DFT results

vdW-DF-C09 gives tetragonal Sn<sub>4</sub>CoFe in I422, No. 97 (remark: doubtful: it includes the strain energy of another functional's geometry) an alloy formation enthalpy from the I4/mcm parent compounds FeSn<sub>2</sub> and CoSn<sub>2</sub> of 26.98 meV per atom. DFT (PBEsol) predicts that orthorhombic KCs<sub>3</sub>I<sub>4</sub> in Cmmm, No. 65 has a polycrystalline shear modulus in the Voigt-Reuss-Hill approximation of 4.71 GPa, an E<sub>Hill</sub> of 12.28 GPa, a highest Γ-point phonon frequency of the simulation cell of 89.12 1/cm, a VRH Poisson's ratio of 0.303, a longitudinal sound velocity v<sub>l</sub> (polycrystalline) of 2.115 km s⁻¹ and an aggregate shear-wave velocity V<sub>S</sub> of 1.124 km s⁻¹. hybrid DFT (HSE06) predicts that trigonal CdScCsF<sub>6</sub> in P312, No. 149 has a theoretical E<sub>gap</sub> of 7.30 eV. DFT-LDA predicts that hexagonal LiCsS in P-6m2, No. 187 (remark: doubtful) has a hole effective mass (harmonic mean over directions) of 0.924 m₀. MACE-MPA-0 (machine-learned potential) predicts that rhombohedral Ge<sub>3</sub>Si<sub>7</sub> in R3m, No. 160 has a lowest Γ-point phonon frequency excluding acoustic modes (imaginary reported as negative) of 60.61 1/cm. DFT (PBEsol) gives tetragonal Cu<sub>2</sub>KAs<sub>2</sub> in I4/mmm, No. 139 a ρ(300 K) of 20.4 μΩ cm. DFT (PBEsol) gives orthorhombic Mg<sub>2</sub>Cd<sub>3</sub>STe<sub>4</sub> in Imm2, No. 44 a hole effective mass (harmonic mean over directions) of 0.313 m₀, a polycrystalline shear modulus in the Voigt-Reuss-Hill approximation of 13.25 GPa, an E<sub>Hill</sub> of 35.96 GPa, a VRH Poisson's ratio of 0.358 and a longitudinal sound velocity v<sub>l</sub> (polycrystalline) of 3.507 km s⁻¹. DFT (r2SCAN) gives Sc3Rh2Ag in P4/mmm a cell volume per atom of 17.7 Å3/atom.